DFT results

[hybrid DFT (HSE06)] Si vacancy plus 3 H near the interface of SiO2 on Si0.75Ge0.25(001) pseudomorphic to Si, 3.5 angstroms inside the Si0.75Ge0.25 from interface 1 (remark: one site in one model; this method missed its lab check): transition level above valence band of Si0.75Ge0.25 (0/-1) = 0.55 eV
[DFT (r2SCAN)] N on Si's site near the interface of pseudomorphic Si0.75Ge0.25 on Si(001), 3.1 Å inside the Si0.75Ge0.25 layer from interface no. 1, 4-fold Si coordination (remark: one site in one model; the same calculation in HSE06 missed its lab check): transition level above valence band of Si0.75Ge0.25 (0/-1) = 0.38 eV